Fr2SnSeS2 (C2/m) by r2SCAN+rVV10 -> mean Fr Bader volume 44.7 Å^3, mean Sn Bader volume 19.8 Å^3, mean Se Bader volume 44.8 Å^3, mean S Bader volume 37.4 Å^3
strontium gallium germanide Sr₃Ga₄Ge₄ (C2/m) by DFT-r2SCAN -> mean Sr Bader volume 20.1 Å^3, mean Ga Bader volume 22.5 Å^3, mean Ge Bader volume 27.5 Å^3
Y-Sc-Cu compound YScCu₃ (Cmcm) by DFT-r2SCAN -> mean Y Bader volume 15.5 Å^3, mean Sc Bader volume 12.6 Å^3, mean Cu Bader volume 20.6 Å^3
La2RhPt3Ga4 (P-4m2) by DFT-r2SCAN -> mean La Bader volume 21.1 Å^3, mean Rh Bader volume 20.1 Å^3, mean Pt Bader volume 24.6 Å^3, mean Ga Bader volume 14.1 Å^3
lanthanum gadolinium sulfide LaGdS₂ (R3̄m) by DFT-r2SCAN -> mean La Bader volume 22.8 Å^3, mean Gd Bader volume 17.6 Å^3, mean S Bader volume 27.1 Å^3
Tl₂HCl₃ (P1̄) by r2SCAN+rVV10 -> mean Tl Bader volume 31.0 Å^3, mean H Bader volume 2.7 Å^3, mean Cl Bader volume 31.3 Å^3
Th3Ni2B2C3 (I4/mmm) by DFT-r2SCAN -> mean Th Bader volume 19.8 Å^3, mean Ni Bader volume 11.8 Å^3, mean B Bader volume 6.8 Å^3, mean C Bader volume 16.0 Å^3
Mg5AgIn4 (P4/mmm) by DFT-r2SCAN -> mean Mg Bader volume 7.8 Å^3, mean Ag Bader volume 32.4 Å^3, mean In Bader volume 36.7 Å^3